Simulation summary

rhombohedral Sc₅Hf₃N₈ [R3̄m]; r²SCAN; electronic density of states near the Fermi level (within about 0.4 eV): 0.197 states/eV per atom
V3WMo4 [P4/mmm], neutral W vacancy, 32-atom cell; r²SCAN+SOC; electronic density of states near the Fermi level (within about 0.4 eV): 0.745 states/eV per atom